{"formula": "Hf6SnGeN2", "sg": "C2/m", "case": "2 + 2 superlattice", "xc": "DFT (PBEsol)", "formation enthalpy [eV/atom]": -1.16}
{"formula": "Zn2InGaP2O2", "sg": "Pm", "case": "1 + 1 superlattice", "xc": "DFT (PBEsol)", "formation enthalpy [eV/atom]": -0.74}
{"formula": "Ba2Pt2InSnGe4", "sg": "P4mm", "case": "1 + 1 superlattice", "xc": "DFT (PBEsol)", "formation enthalpy [eV/atom]": -0.67}
{"formula": "MgZrNi4", "sg": "F-43m", "xc": "DFT (PBEsol)", "formation enthalpy [eV/atom]": -0.43}
{"formula": "SrMgNi2Si2", "sg": "P-3m1", "xc": "DFT (r2SCAN)", "formation enthalpy [eV/atom]": -0.51}
{"formula": "Ir4CoPtNi2", "sg": "P-4m2", "case": "2 + 2 superlattice", "xc": "DFT (r2SCAN)", "formation enthalpy [eV/atom]": 0.06}
{"formula": "Zr2PtCo3Si4", "sg": "P-4m2", "xc": "MS0", "remark": "doubtful: it includes the strain energy of another functional's geometry", "formation enthalpy [eV/atom]": -0.76}
{"formula": "A15 trimolybdenum silicide", "sg": "Pm-3n", "xc": "OFR2", "remark": "doubtful: it includes the strain energy of another functional's geometry", "formation enthalpy [eV/atom]": -0.31, "experimental value": "formation enthalpy = -116.4 kJ/mol (cubic)"}
{"formula": "MgMnSe2", "sg": "P4/nmm", "case": "2 + 2 superlattice", "xc": "DFT (PBEsol)", "remark": "not the ground state", "formation enthalpy [eV/atom]": -0.74}
{"formula": "delafossite silver indium oxide", "xc": "r2SCAN+D4", "remark": "doubtful: it includes the strain energy of another functional's geometry", "formation enthalpy [eV/atom]": -1.30}
{"formula": "ScRh2NiC", "sg": "P4/mmm", "xc": "DFT (PBEsol)", "formation enthalpy [eV/atom]": -0.44}
{"formula": "CsAlBiH", "sg": "P3m1", "xc": "DFT (PBEsol)", "formation enthalpy [eV/atom]": -0.28}
{"formula": "W2CoNi", "sg": "I4/mmm", "xc": "DFT (PBEsol)", "formation enthalpy [eV/atom]": 0.04}
{"formula": "La2FeRuGe2", "sg": "P-4m2", "case": "1 + 1 superlattice", "xc": "DFT (PBEsol)", "formation enthalpy [eV/atom]": -0.60}
{"formula": "Rb2Zn2AsP", "sg": "P-6m2", "case": "1 + 1 superlattice", "xc": "DFT-LDA", "formation enthalpy [eV/atom]": -0.44}
{"formula": "Sr2Ag2Bi2Se3S3", "sg": "Pm", "case": "1 + 1 superlattice", "xc": "SevenNet-0+D3(BJ) (machine-learned potential)", "formation enthalpy [eV/atom]": -0.93}